Computed values

Task: estimate the r2SCAN meta-GGA result for La2Ag3ZnIn4 (space group P-4m2).
Answer: imaginary part of the interband dielectric function at 3 eV 12 and imaginary part of the interband dielectric function at 5 eV 5.3

Q: What does r²SCAN+rVV10 give for YScSb2 (space group P4/mmm)?
A: The imaginary part of the interband dielectric function at 3 eV is 12 and the imaginary part of the interband dielectric function at 5 eV is 8.8.

Q: What does r2SCAN meta-GGA give for CaY2CBi (space group P4/mmm)?
A: The imaginary part of the interband dielectric function at 0.5 eV is 19, the imaginary part of the interband dielectric function at 0.75 eV is 13, the imaginary part of the interband dielectric function at 1 eV is 16, the imaginary part of the interband dielectric function at 1.25 eV is 7.0, the imaginary part of the interband dielectric function at 1.5 eV is 8.0 and the imaginary part of the interband dielectric function at 2 eV is 7.4.

Task: estimate the r2SCAN meta-GGA result for CaY3Pt4 (space group I4/mmm).
Answer: imaginary part of the interband dielectric function at 0.5 eV 16, imaginary part of the interband dielectric function at 0.75 eV 5.0, imaginary part of the interband dielectric function at 1 eV 3.1, imaginary part of the interband dielectric function at 1.25 eV 7.6, imaginary part of the interband dielectric function at 1.5 eV 14 and imaginary part of the interband dielectric function at 2 eV 12

Q: What does r2SCAN meta-GGA give for the titanium tantalum gallium nitride Ti$_{3}$TaGa$_{2}$N$_{2}$ (space group P3m1)?
A: The imaginary part of the interband dielectric function at 3 eV is 13 and the imaginary part of the interband dielectric function at 5 eV is 11.

Q: What does r2SCAN meta-GGA give for Ca$_{6}$Ag$_{5}$Au intermetallic (space group Cmmm)?
A: The imaginary part of the interband dielectric function at 3 eV is 4.0 and the imaginary part of the interband dielectric function at 5 eV is 3.0.

Q: What does r2SCAN meta-GGA give for YNiIn$_{2}$ intermetallic (space group Cmcm)?
A: The imaginary part of the interband dielectric function at 0.5 eV is 41, the imaginary part of the interband dielectric function at 0.75 eV is 24, the imaginary part of the interband dielectric function at 1 eV is 27, the imaginary part of the interband dielectric function at 1.25 eV is 28, the imaginary part of the interband dielectric function at 1.5 eV is 30 and the imaginary part of the interband dielectric function at 2 eV is 19.

Q: What does r2SCAN meta-GGA give for SrPd4Sn2 (space group P42/mnm)?
A: The imaginary part of the interband dielectric function at 0.5 eV is 59, the imaginary part of the interband dielectric function at 0.75 eV is 44, the imaginary part of the interband dielectric function at 1 eV is 36, the imaginary part of the interband dielectric function at 1.25 eV is 30, the imaginary part of the interband dielectric function at 1.5 eV is 23 and the imaginary part of the interband dielectric function at 2 eV is 12.

Task: estimate the r2SCAN meta-GGA result for Sc$_{3}$Pt$_{2}$AuIn$_{3}$ intermetallic (space group P$\bar{6}$2m).
Answer: imaginary part of the interband dielectric function at 3 eV 14 and imaginary part of the interband dielectric function at 5 eV 8.4

Task: estimate the r2SCAN meta-GGA result for ScPd$_{6}$Al intermetallic (space group P4/mmm).
Answer: imaginary part of the interband dielectric function at 3 eV 14 and imaginary part of the interband dielectric function at 5 eV 6.6

Task: estimate the r2SCAN meta-GGA result for the strontium platinum gallium germanide Sr$_{2}$Pt$_{4}$Ga$_{3}$Ge (space group P$\bar{4}$m2).
Answer: imaginary part of the interband dielectric function at 0.5 eV 97, imaginary part of the interband dielectric function at 0.75 eV 46, imaginary part of the interband dielectric function at 1 eV 34, imaginary part of the interband dielectric function at 1.25 eV 33, imaginary part of the interband dielectric function at 1.5 eV 20 and imaginary part of the interband dielectric function at 2 eV 16

Q: What does r2SCAN meta-GGA give for YZrPSe (space group R3m)?
A: The imaginary part of the interband dielectric function at 3 eV is 6.1 and the imaginary part of the interband dielectric function at 5 eV is 9.5.

Task: estimate the r2SCAN meta-GGA result for FeCoGa$_{2}$ intermetallic (space group I4/mmm).
Answer: imaginary part of the interband dielectric function at 3 eV 12 and imaginary part of the interband dielectric function at 5 eV 11

Task: estimate the r2SCAN meta-GGA result for Ni$_{5}$Cu$_{2}$SiB$_{2}$ (space group P4/mbm).
Answer: imaginary part of the interband dielectric function at 0.5 eV 77, imaginary part of the interband dielectric function at 0.75 eV 59, imaginary part of the interband dielectric function at 1 eV 52, imaginary part of the interband dielectric function at 1.25 eV 39, imaginary part of the interband dielectric function at 1.5 eV 25 and imaginary part of the interband dielectric function at 2 eV 15

Task: estimate the r2SCAN meta-GGA result for CoPtCuGa intermetallic (space group F$\bar{4}$3m).
Answer: imaginary part of the interband dielectric function at 3 eV 7.3 and imaginary part of the interband dielectric function at 5 eV 8.1

Q: What does r2SCAN meta-GGA give for Zr$_{6}$RhIn intermetallic (space group R$\bar{3}$)?
A: The imaginary part of the interband dielectric function at 0.5 eV is 82, the imaginary part of the interband dielectric function at 0.75 eV is 59, the imaginary part of the interband dielectric function at 1 eV is 47, the imaginary part of the interband dielectric function at 1.25 eV is 37, the imaginary part of the interband dielectric function at 1.5 eV is 33 and the imaginary part of the interband dielectric function at 2 eV is 24.